When the fourth transition state in the aqueous cleavage of the Sc-O bond of ScCl2(H2O)-OSc(OH)2(H2O) (a cluster model of Sc2O3) by HF2⁻ (3 further explicit waters, etchant at 1 mol/L, a path on which the metal first binds the new group; at this point: Sc-O breaks) is calculated with B3LYP-D4/C-PCM, the Sc-O distance (bond to the leaving group) is 3.246 Å and the magnitude of the imaginary frequency is 89 cm-1.
When F incorporated on the O sublattice neighboring F incorporated on the O sublattice in alpha-Al2O3 (charge +1, spin 1/2, about C2 symmetry, nucleus: O with 4 Al at 1.86 to 1.99 Å, 1.99 Å from the atom with the most spin) is calculated with HSE (remark: this charge is never the stable one), the isotropic ¹⁷O hyperfine coupling a is -168 MHz, the axial ¹⁷O hyperfine coupling b (A∥ = a + 2b) is -13.1 MHz, the quadrupole coupling eQVzz/h of ¹⁷O is 2.11 MHz, the field-gradient asymmetry η is 0.60, the net spin on the atom (in its Voronoi cell) is 0.100 electrons and the net s spin on the atom (in its PAW sphere) is 0.018 electrons.
When the reaction Si-O + H2 → Si-H + H-O of one molecule with one Si-O bond in densified amorphous SiO2 (at one 1.65 Å bond picked for a low transition state, with the attacked Si bonded to 4 O, and the leaving O to 2 Si at an angle of 124° to the bond, at the transition state) is calculated with r2SCAN+rVV10 (remark: the glass is a bond-switching model), the imaginary wavenumber with the rest of the glass held still is 1168 cm-1, the distance from the attacked Si to the leaving O is 1.90 Å, the distance from the attacked Si to the molecule's attacking H is 1.63 Å, the distance from the molecule's attacking H to the transferred H is 1.07 Å and the distance from the leaving O to the transferred H is 1.17 Å.
When an O atom (bonded to 1 In and 2 Ga at 1.84 to 2.12 Å) in amorphous InGaZnO_x (In/Ga/Zn molar ratio 1/4/1) (pristine structure from quench run 5) is calculated with HSE06 on r2SCAN geometries (remark: such values missed their lab check; a learned potential made the glass), the quadrupole coupling C_Q of ¹⁷O is 5.93 MHz.
When the reaction OH* + aniline → NHPh* + H2O (surface group's replacement) on hydroxylated hexagonal La2O3(0001) at a coverage of 10.0 OH per nm² (1.20 nm² simulation cell) is calculated with r2SCAN+rVV10 (remark: not checked against measurements; a more strongly bound state lies off this path), the adsorption energy before reaction (negative if bound) is -0.94 eV.
When Li on In's site in bixbyite In2O3 in Ia-3 (charge 0, C2 symmetry) is calculated with RPBE at r2SCAN's lattice, the mean distance from Li to 4 O neighbours (for the defect's Li, 80-site cell, one k-point) is 2.073 Å and the bond length O-O (at the defect, 80-site cell, one k-point) is 1.515 Å.
When one N atom on freestanding graphene with a 21.8° 5-7 tilt boundary is calculated with r2SCAN+rVV10 (remark: barely checked against measurements), the binding energy (at its deepest site, against the free atom, positive if bound) is 2.13 eV, the energy relative to ½ N2 (at its deepest site) is 2.65 eV and the energy relative to an adatom on the pristine sheet (at its deepest site) is -1.67 eV.
We ran PBEsol + Kubo-Greenwood on As randomly substituted for Cu in Cu in Fm-3m (2.9 defects per 100 lattice sites, static lattice, directionally averaged) and found that its residual resistivity is 14.7 μΩ cm and its residual resistivity per defect concentration is 5.1 μΩ cm per % of sites.
When S on O's site in ZnInGaO4 in R3m (ordered model, (1 Ga + 3 Zn)-coordinated O site, neutral, 1e20 defects/cm³) is calculated with PBEsol (partly with r2SCAN force constants) + T-matrix and Boltzmann transport (remark: the same calculation in r2SCAN missed its lab check; the real, disordered material conducts heat much less well), the mean phonon-defect scattering rate from the mass change alone (1.5 THz) is 0.031 ns⁻¹.
When the reaction Ru(CH3)Cp(CO)2* → RuCp(CO)2* + CH3* on Ru(0001) precovered with 10.1 H per nm² (periodic surface cell of 1.59 square nanometres) is calculated with harmonic transition-state theory on r2SCAN+rVV10//rev-vdW-DF2 (remark: the same calculation in rev-vdW-DF2 missed its lab check on clean surfaces' barriers; the search may have missed a lower arrangement of the layer; may be too fast, as any rise to the separated fragments isn't counted), the log10 of the forward rate constant in s⁻¹ (200 °C) is 8.4, the log10 of the forward rate constant in s⁻¹ (300 °C) is 9.2, the log10 of the forward rate constant in s⁻¹ (400 °C) is 9.8 and the log10 of the reaction probability per collision from the gas (300 °C, if the layer doesn't block it) is 0.0.
When fluorine-doped 2H-MoSe2 (P63/mmc) at a doping level of 6.7×10²⁰ atoms/cm³ (2.08% Se-site substitution) (bulk layered crystal, periodic neutral dopants, undoped r2SCAN+rVV10 lattice, site symmetry m, no SOC) is calculated with LAK on r2SCAN+rVV10 geometries (remark: not checked against measurements; another form is close in energy, and other methods may prefer it), the shift on doping of the lowest level into which the conduction band edge splits (majority spin) is -0.041 eV, the spectral weight of the lowest level into which the conduction band edge splits (majority spin) is 35 %, the shift on doping of the second-lowest level into which the conduction band edge splits (majority spin) is 0.015 eV and the spectral weight of the second-lowest level into which the conduction band edge splits (majority spin) is 46 %.
We ran DD-PBE0 on HSE06 geometries on interstitial Co neighboring Sn at a substitutional site in diamond cubic Si (charge +1, spin 1, about C2v symmetry, nucleus: Si with 4 Si at 2.35 to 2.39 Å and 1 Co at 2.76 Å, 2.76 Å from the atom with the most spin, mean of 4 alike) and found that its net spin on the atom (in its Voronoi cell) is 0.003 electrons.
When SiH3(NMe2) adsorbed on β-Si3N4(0001) with 6.0 Si-H and 6.0 NH per nm² (coverage 0.67 per nm², intact) is calculated with ωB97M-V//r2SCAN+rVV10 (remark: not checked against measurements), the adsorption energy (negative if bound) is -0.56 eV.
We ran r2SCAN-D4/SMD//B3LYP-D4 on Si-C bond cleavage of the SiF3-CH2NH2 cluster by the HF2⁻ anion in aqueous solution (pristine or plasma-exposed low-k film model) (1 M etchant, 3 more waters treated explicitly, associative channel) (remark: this method missed its lab check) and found that its Gibbs energy of the first intermediate relative to the separated reactants (adduct, 25 °C) is -71.8 kJ/mol, its Gibbs energy of the second transition state relative to the separated reactants (Si-F forms, 25 °C) is -46.6 kJ/mol, its Gibbs energy of the second intermediate relative to the separated reactants (adduct, 25 °C) is -83.3 kJ/mol, its Gibbs energy of the third transition state relative to the separated reactants (Si-C breaks and 3 H transfers, 25 °C) is 25.3 kJ/mol and its Gibbs energy of the product complex relative to the separated reactants (25 °C) is -184.3 kJ/mol.
We ran HSE06 on r2SCAN geometries on heavily antimony-doped GaN (P63mc, 6.25% of the nitrogen replaced, 2.7×10²¹ dopant atoms/cm³) (neutral dopants in a periodic supercell, undoped r2SCAN lattice parameters, without SOC) (remark: not checked against measurements; the valence band edge is ill-defined) and found that its calculated mean energy of the second-lowest impurity band in the gap (above the valence band edge) is 0.94 eV, its calculated bottom of the second-lowest impurity band in the gap (above the valence band edge) is 0.74 eV, its calculated top of the second-lowest impurity band in the gap (above the valence band edge) is 2.31 eV, its filling of the second-lowest impurity band in the gap is 100 %, its share on Sb of the second-lowest impurity band in the gap is 42 % and its share on Sb's neighbors of the second-lowest impurity band in the gap is 20 %.
When the surface step Rh(C2H4)(acac)* → Rh(C2H4)* + acac* on the Rh(100) surface (acac: acetylacetonate) is calculated with RPBE//rev-vdW-DF2, the activation barrier from the adsorbed reactant is 0.50 eV.
When Hf incorporated on the Ir sublattice in IrSi in Pnma is calculated with r²SCAN (remark: not checked against measurements), the solution energy (against bulk Hf and bulk Ir) is 0.39 eV.
When ZrBr* decomposition into Zr* and Br* on the Al-terminated (110) surface of D0₂₃-structured ZrAl3 is calculated with harmonic transition-state theory on rev-vdW-DF2 (remark: this method missed its lab check on barriers), the log10 of the forward rate constant in s⁻¹ (200 °C) is 0.3, the log10 of the forward rate constant in s⁻¹ (300 °C) is 2.4, the log10 of the forward rate constant in s⁻¹ (400 °C) is 3.9 and the log10 of the backward rate constant in s⁻¹ (300 °C, per site at unit coverages) is 8.9.
We ran ωB97X-D3(BJ) on the gas-phase formation of Y(SiCl3)Cl2 and SiCl4 from YCl3 and Si2Cl6 by silylation (remark: a species has a lower isomer; an atom bridges the metal and another atom in the product) and found that its Y-Si distance (new bond in the first product) is 2.80 Å, its Y-Si Mayer bond order (new bond in the first product) is 0.58 and its Hirshfeld charge on the Y in the first product is 0.68 e.
When a surface O atom (bonded to H and Ga, and to Hf of the adsorbate; 0.1 Å below the adsorbate-free surface's top heavy atom; one of 2 alike) beside reacted Hf(NMe2)4 (turned into C8H26HfN4 (with H2 from the slab, on O)) on OH-covered β-Ga2O3(010) (terminal hydroxyl density 5.8 nm⁻², bridging hydroxyl density 5.8 nm⁻²) (at a coverage of 0.73/nm²) is calculated with r2SCAN+rVV10 (remark: other products may be lower), the bond length O-H is 0.96 Å, the bond length O-Ga is 1.95 Å and the bond length O-Hf (to the adsorbate) is 2.20 Å.
When SiH3CH3 adsorbed on Si-terminated CoSi2(111) precovered with 3.6 CO per nm² (1.12 nm² cell) is calculated with rev-vdW-DF2 (remark: this method missed its lab check on clean surfaces), the adsorption energy (negative if bound) is -0.36 eV and the change in adsorption energy from the clean surface (positive if weaker) is -0.08 eV.
We ran G0W0@ωB97X-D3(BJ)//ωB97X-D3(BJ) on gaseous AsI2 (name: arsenic diiodide) (remark: not checked against measurements) and found that its binding energy of occupied level 1 (counted from the highest, with levels of like energy grouped) is 8.3 eV, its binding energy of occupied level 2 (counted from the highest, with levels of like energy grouped) is 9.6 eV, its binding energy of occupied level 3 (counted from the highest, with levels of like energy grouped) is 9.9 eV, its binding energy of occupied level 4 (counted from the highest, with levels of like energy grouped) is 10.2 eV, its binding energy of occupied level 5 (counted from the highest, with levels of like energy grouped) is 10.7 eV and its binding energy of occupied level 6 (counted from the highest, with levels of like energy grouped) is 11.6 eV.
We ran ωB97M-V/C-PCM//B3LYP-D4 on the reaction of the SiO2 model cluster Si(OSiH3)(OH)F-OSiH3 with two molecules of HF in water that breaks the Si–O bond (associative route in 1 M pre-associated etchant with 3 extra explicit solvent waters) (remark: this method missed its lab check) and found that its Gibbs energy barrier at 25 °C (largest rise from the reactants or any minimum reached first) is 61.4 kJ/mol and its log10 of the Eyring rate per bond in s⁻¹ (25 °C, 1 mol/L of preassociated etchant) is 2.0.
We ran r²SCAN on an O atom (bonded to 1 In and 2 Ga; 3.82 Å from the defect) at interstitial H (charge -1; as a hydroxyl; nearest metals Ga at 2.5 Å, Ga at 2.5 Å, Ga at 2.6 Å, Ga at 2.6 Å and Ga at 2.9 Å) in amorphous In-Ga-O with In:Ga = 1:5 (remark: not checked against measurements; a learned potential made the glass; metals trap two of the electrons, and in HSE06 such forms are almost never as stable as charge +1; includes a lasting rearrangement of the glass; without the cell's charged background, about 0.2 eV higher per unit of positive charge; with the core hole its sign may differ) and found that its initial-state O 1s binding-energy shift (relative to its element's mean in the defect-free film) is 0.20 eV and its initial-state O 1s binding-energy shift (relative to the same atom without the defect) is -0.01 eV.